DFT results

| formula | space group | theory | result |
|---|---|---|---|
| V2Co12P7 | P-6 | r²SCAN | (ρλ)_max (worst transport axis) 72.3 ×10⁻¹⁶ Ω m²; current spin polarization 69 % |
| trigonal Ba3Sc2HfO9 | No. 164 | r²SCAN | (ρλ)_max (worst transport axis) 47.4 ×10⁻¹⁶ Ω m²; current spin polarization -100 % |
| tetragonal CaAl3Si | No. 107 | r²SCAN | (ρλ)_max (worst transport axis) 24.3 ×10⁻¹⁶ Ω m² |
| triclinic Cr2MnIr9 | No. 2 | r²SCAN | (ρλ)_max (worst transport axis) 18.6 ×10⁻¹⁶ Ω m² |
| tetragonal LaAu2GaAl | No. 119 | r²SCAN | (ρλ)_max (worst transport axis) 21.9 ×10⁻¹⁶ Ω m² |
| Ba2Zn3Sn5 | Ibam | r²SCAN | (ρλ)_max (worst transport axis) 94.8 ×10⁻¹⁶ Ω m² |
| monoclinic NiIrSe4 | No. 10 | r2SCAN+rVV10 | (ρλ)_max (worst transport axis) 49.1 ×10⁻¹⁶ Ω m² |
| monoclinic Hf4Ta2Al3C3 | No. 15 | r²SCAN | (ρλ)_max (worst transport axis) 25.8 ×10⁻¹⁶ Ω m² |
| La2Mg4PdAg | Amm2 | r²SCAN | (ρλ)_max (worst transport axis) 32.6 ×10⁻¹⁶ Ω m² |
| tetragonal La2Co3RuP4 | No. 115 | r²SCAN | (ρλ)_max (worst transport axis) 58.6 ×10⁻¹⁶ Ω m² |
| orthorhombic Al2B24C | No. 34 | r²SCAN | (ρλ)_max (worst transport axis) 52.4 ×10⁻¹⁶ Ω m² |
| orthorhombic Cr2CoIr | No. 25 | r²SCAN | (ρλ)_max (worst transport axis) 15.1 ×10⁻¹⁶ Ω m² |
| BaRhAl6 | P4/mmm | r²SCAN | (ρλ)_max (worst transport axis) 30.6 ×10⁻¹⁶ Ω m² |
| monoclinic Y3Ni7Si4 | No. 12 | r²SCAN | (ρλ)_max (worst transport axis) 32.2 ×10⁻¹⁶ Ω m² |
| orthorhombic Y2Se | No. 63 | r2SCAN+rVV10 | (ρλ)_max (worst transport axis) 34.4 ×10⁻¹⁶ Ω m² |
| orthorhombic Cr2FeIr6 | No. 69 | r²SCAN | (ρλ)_max (worst transport axis) 16.0 ×10⁻¹⁶ Ω m² |
| CaY3Se4 | Cmmm | r²SCAN | (ρλ)_max (worst transport axis) 17.7 ×10⁻¹⁶ Ω m² |
| Ti5NbAl6 | Immm | r²SCAN | (ρλ)_max (worst transport axis) 23.6 ×10⁻¹⁶ Ω m²; current spin polarization -6 % |
| orthorhombic dinickel silicide | - | r²SCAN | (ρλ)_max (worst transport axis) 12.9 ×10⁻¹⁶ Ω m² |
| monoclinic NiRh5In6 | No. 10 | r²SCAN | (ρλ)_max (worst transport axis) 20.5 ×10⁻¹⁶ Ω m² |
| Co6CuGa5 | Immm | r²SCAN | (ρλ)_max (worst transport axis) 28.7 ×10⁻¹⁶ Ω m² |
| MgRhIn5 | P4/mmm | r²SCAN | (ρλ)_max (worst transport axis) 13.2 ×10⁻¹⁶ Ω m² |
| orthorhombic Y2GeP | No. 63 | r²SCAN | (ρλ)_max (worst transport axis) 50.9 ×10⁻¹⁶ Ω m² |
| tetragonal Rh6IrCu | No. 123 | r²SCAN | (ρλ)_max (worst transport axis) 7.67 ×10⁻¹⁶ Ω m² |